DFT results

Formula; Space group; Case; Method; BEEF-vdW carbon adsorption energy E_ads [eV]; E_ads of CH3 (BEEF-vdW) [eV]; BEEF-vdW adsorption energy difference E_ads(C) − E_ads(CH3) [eV]
MgPd6Sb; Fm-3m; (111) surface, slab: large; BEEF-vdW, on RPBE's structures; 2.52; 0.81; 1.72